Crystal  Symmetry  System  Functional  γ_surf [J m-2]
AuSi  Cmcm  (110) surface  r2SCAN+rVV10  0.83
Bi2MgSnO6  R3  (01-12) surface  r2SCAN  0.77